compound; space group; system; functional; remark; result
IrSi; Pnma; Ni impurity, rich limits set by the pure elements or spontaneous vacancies, ignoring other compounds; PBEsol on r²SCAN geometries; not checked against measurements; "equilibrium activation energy of diffusion as an interstitial, from its most stable site (Ir-rich) 2.50 eV; equilibrium activation energy of diffusion as an interstitial, from its most stable site (Si-rich) 3.96 eV"
A-La₂O₃; -; Fe_{La}, charge +1, spin 3, about Cs symmetry, nucleus: O with 1 Fe at 1.90 Å and 3 La at 2.49 to 2.67 Å, 1.9 Å from the atom with the most spin, mean of 2 alike; DD-PBE0 on HSE06 geometries; the sign means little, as η is near 1; quadrupole coupling eQVzz/h of ¹⁷O -1.53 MHz
monoclinic HfO₂; -; Oᵢ-Nb_{Hf} associate, charge 0, spin 1/2, about C1 symmetry, nucleus: Nb with 7 O at 1.93 to 2.33 Å, part of the defect, 3.66 Å from the atom with the most spin; DFT-HSE06; "not checked against measurements; this charge is never the stable one"; "quadrupole coupling eQVzz/h of ⁹³Nb -76.6 MHz; field-gradient asymmetry η 0.65"
monoclinic ZrO₂; P2₁/c; Y_{Zr}-Si_{Zr} associate, charge 0, spin 1/2, about C1 symmetry, nucleus: Zr with 7 O at 2.03 to 2.28 Å, 4.24 Å from the atom with the most spin; DFT-HSE06; a lower, rearranged state exists; net f spin on the atom (in its PAW sphere) 0.001 electrons
substitutional lead at the Σ7 (321)[1̄11] symmetric tilt grain boundary of fcc Au; -; one Pb atom per 0.32 nm² of boundary, pulled along its normal at 0 K with the lateral lattice held, 44-site bicrystal 5.1 Å across at its narrowest with boundaries 12 Å apart, strain counted from the clean bicrystal's length, tension positive; RPBE; -; "normal stress (at 0% strain) -3.3 GPa; normal stress (at 3% strain) 0.9 GPa; normal stress (at 6% strain) 3.5 GPa; normal stress (at 9% strain) 4.8 GPa; normal stress (at 12% strain) 5.1 GPa; normal stress (at 12.75% strain) 4.6 GPa"
Ge-Ge bond oxidation by aqueous H₂O₂ in wet etching of germanium (modeled as a GeH₂(GeH₃)-GeH₃ cluster); -; 3 further explicit waters, etchant at 1 mol/L, one-step oxidation; LC-ωPBE-D3(BJ)/SMD//B3LYP-D4; this method missed its lab check; Gibbs energy of the transition state relative to the separated reactants (2 Ge-O bonds form, Ge-Ge breaks and O-O breaks, 25 °C) 201.9 kJ/mol
SiO₂(101) (α-cristobalite, 4.9 single silanols/nm²); -; "band of the Si-O stretch of OH bonded to Si (mixed with the bend of OH bonded to Si; motion of the slab's own bonds; 5 modes per cell) at the reacting site before the step O-H* + InMe3 → O-InMe2* + CH4, 1.6 nm² cell"; r²SCAN+rVV10; -; "mean length of the stretching bonds 1.630 Å; Cartesian force constant between the bond's two atoms (along the bond) 26.4 eV/Å²; share of the named motion in the band 51 %"
Rh in place of one Ru atom in the top plane of the Ru(0001) surface; -; -; rev-vdW-DF2; -; "height of Rh above the clean surface's top atoms 0.05 Å; displacement of Rh from the lattice site 0.05 Å; distance from Rh to the nearest Ru 2.63 Å; Bader charge of Rh -0.24 e; largest displacement of a host atom 0.02 Å"
4H-SiC; -; F_{C}-C_{Si} associate, 4H polytype, charge 0, spin 1/2, on the hexagonal site of Si and the quasi-cubic site of C, about Cs symmetry, nucleus: Si with 4 C at 1.88 to 1.90 Å, 2.64 Å from the atom with the most spin, mean of 2 alike; DD-PBE0 on HSE06 geometries; -; net spin on the atom (in its Voronoi cell) 0.036 electrons
amorphous In-Ga-Zn oxide (In:Ga:Zn = 2:1:3); -; mean spectrum of 8 random O atoms, defect-free, quenched sample 2, 1 eV broadening, energy scale calibrated to ZnO's measured peak; r²SCAN with a full core hole; "not checked against measurements; a learned potential made the glass"; peak cross-section of the O K-edge absorption (the only peak) 1.02 Mb
otherwise pristine GaAs(001)-(2×4)β2; -; "reaction SiH3* → SiH2* + H* (decomposition of an adsorbed fragment; the group's H moves to a surface As atom that is three or more bonds from its site, and its Si atom bonds to a surface Ga atom that is two bonds from its site) at a threefold atom at the trench's edge and the dimer atom that it bears (Ga-SiH3 and As-H), 2.55 nm² cell"; ωB97M-V//r²SCAN+rVV10; not checked against measurements; reaction energy 0.98 eV
HCl-adsorbed AlN(101̄0) (surface density 9.7 HCl nm⁻², no preadsorbed species); -; removal of one surface atom as NH3(g), 0.93 nm² cell; r²SCAN+rVV10; "not checked against measurements; a rebuilt layer, which a real surface needn't reach; an upper bound"; removal energy (at the easiest site found, with any ligands taken from the surface) 4.64 eV
the reaction Si3H8* + Cl* → SiH3SiH2SiH2* + HCl* on Co/Si-terminated CoSi(100) precovered with 8.5 Cl per nm²; -; 1.17 nm² cell; harmonic transition-state theory on RPBE//rev-vdW-DF2; "the surface itself rearranges; it may split as it lands; the layer rearranges into a higher form than its reference, and a lower one may exist; the barrier may be too high, as the path starts above the reactants' lowest state"; "log10 of the forward rate constant in s⁻¹ (200 °C, per site at unit coverages) -19.1; log10 of the forward rate constant in s⁻¹ (300 °C, per site at unit coverages) -13.8; log10 of the forward rate constant in s⁻¹ (400 °C, per site at unit coverages) -10.1"
diamond-cubic Ge; -; Co_{Ge}, neutral, 1 unpaired electron, 1e20 defects/cm³; PBEsol (partly with r²SCAN force constants) + T-matrix and Boltzmann transport; "the same calculation in r2SCAN missed its lab check; leaves out scattering by the defect's spin or reorientation; from a small supercell, whose images affect the defect strongly; the host's gap nearly or wholly closes in this functional; sensitive to a small gap between the defect's levels"; "reduction of the lattice thermal conductivity at 300 K 41 %; added thermal resistivity at 300 K 14 m K/kW"
β-Si₃N₄; P6₃/m; Mg_{Si}-C_{N} associate, in its lowest form at each charge; DFT-r2SCAN; "the supercell may bias an open shell's anisotropy; not checked against measurements"; "lowest principal value of the elastic dipole (positive if it expands the crystal) (charge 0) 3.7 eV; middle principal value of the elastic dipole (positive if it expands the crystal) (charge 0) 16.5 eV; highest principal value of the elastic dipole (positive if it expands the crystal) (charge 0) 24.7 eV"
gaseous Pd(C9H5F5NO)2 (C9H5F5NO has SMILES [O-]C(=Cc1ccccn1)C(F)(F)C(F)(F)F); -; from the crystal with space group P21/c, 2 formula units per primitive cell; rev-vdW-DF2; -; lowest harmonic wavenumber 13 cm-1
TaAl₃; I4/mmm; D022 structure, under a constant hydrostatic pressure of 4 GPa, in shear on (001) along [010], other stresses relaxed, stress and strain counted from the hydrostatic state; RPBE; -; true shear stress (at 21% shear strain) 16.7 GPa
GaF₃ (011̄2) with one GaF₃ unit added; -; reaction Ga(C2H5)2* + F* → GaF(C2H5)2(g) at the added Ga atom (originally bonded to 6 F), 2.01 nm² cell; ωB97M-V//r²SCAN+rVV10; not checked against measurements; desorption energy of the etch product 2.76 eV
bare TiSi₂ (001) substrate (C54 phase); -; "surface Ti atom (bonded to 8 Si, and to S of the adsorbate; level with the adsorbate-free surface's top heavy atom) beside intact adsorbed COS, coverage 0.64 per nm²"; r²SCAN ΔSCF on r²SCAN+rVV10 geometries; "its lab check passed, but had no case like this; the thin slab distorts; the surface is metastable, as it has a lower form; partly dissociated, with a bond stretched by over 18%; its calibration, in a metal, may not carry over"; core-level Ti 2p3/2 binding energy (from the Fermi level, calibrated to one measured line) 453.85 eV
the aqueous cleavage of the Sc-N bond of Sc(OH)F(H2O)-NHSc(OH)2(H2O) (a cluster model of ScN) by H2O2 (keeping its O-O bond); -; 3 further explicit waters, etchant at 1 mol/L, a path on which the metal first binds the new group; ωB97M-V/C-PCM//B3LYP-D4; "this method missed its lab check; the metal has fewer neighbors than in many solids, so may react far more easily than its film; the metal may hold too few waters; ωB97M-V's barriers on metals are below measured ones; forms with a further bridge, which can be much lower, were left out"; "Gibbs energy barrier at 25 °C (largest rise from the reactants or any minimum reached first, even off the path) 51.7 kJ/mol; log10 of the Eyring rate per bond in s⁻¹ (25 °C, 1 mol/L of etchant) 3.7"
wurtzite ZnO(101̄0) fluorinated to 11.9 F/nm²; -; "F atom (in F5Mo; bonded to Mo; one of 3 alike) of reacted MoF6 (split into F5MoO (with O from the slab, on Zn) and F (on Zn)), coverage 0.75 per nm²"; PBEsol ΔSCF on r²SCAN+rVV10 geometries; "its lab check passed, but had no case like this; the surface is metastable, as it has a lower form; other products may be lower; less sure, as electrons probably drifted into a level that the hole pulls down"; core-level F 1s binding energy (from the vacuum level of the adsorbate-free surface, calibrated to one measured line) 691.80 eV
gas-phase reaction of Zr(N(CH₃)₂)4 with Si₂H₆ to form Zr(N(CH₃)₂)3(SiH₃) and SiH₃N(CH₃)₂; -; -; ωB97X-D3(BJ); -; "Zr-N distance (reacting bond in the first reactant) 2.05 Å; Zr-N Mayer bond order (reacting bond in the first reactant) 0.90; Hirshfeld charge on the Zr in the first reactant 0.67 e; Si-Si distance (reacting bond in the second reactant) 2.33 Å; Si-Si Mayer bond order (reacting bond in the second reactant) 0.95; Hirshfeld charge on the Si at the reaction site in the second reactant 0.2 e"
bare tetragonal SrTiO3(001), TiO2-ended; -; ordered monolayer of the phosphonic acid C4H11O3P (R-PO(OH)2 → RPO3H* + H*, R = butyl, H* on a surface anion), 4.95 molecules per nm², 3 per cell; rev-vdW-DF2; "this kind of calculation missed its lab check; such changes were mostly too negative; a proton has passed between the heads, so the equation gives their average form"; change in work function on coating (the step in the vacuum level, with no band bending) -0.83 eV
zinc-blende BP; #216; Cu incorporated on the B sublattice, net charge -2 e; DFT-r2SCAN; -; displacement of Cu from the lattice site 0.00 Å